Simulation summary

With PET-MAD, anharmonic (SCPH), static frequency at 300 K, on a structure that the potential relaxed and DFT didn't, we obtain for zinc aluminum tin arsenide (ZnAl2SnAs4) in I-4 (temperature: 300) a static ω(Γ) of the lowest optical branch at room temperature (SCPH, MLIP) of 79 cm-1.
With PET-OMAD, anharmonic (SCPH), static frequency at 300 K (on a structure that the potential relaxed and DFT didn't), we obtain for cubic K3Bi in Fm-3m (temperature: 300) a static ω(Γ) of the lowest optical branch at room temperature (SCPH, MLIP) of 53 cm-1.